r²SCAN+rVV10 predicts that the etch step (*Ge)2(*GeH)SiF + HF(g) + H2O(g) → (*Ge)2SiF2 + *GeH2 + H2O(g) (HF breaking the Si-Ge dimer bond, with H2O as the proton's relay; Ge in place of three of the site's Si neighbours) on Si(100)-(2×1), with one H on each dimer atom (1.18 nm² cell) (remark: the saddle covers only a later part of the step) has a ΔZPE of activation from the adsorbed state of -0.04 eV and a ZPE correction to ETS (referenced to separated reactants) of 0.13 eV.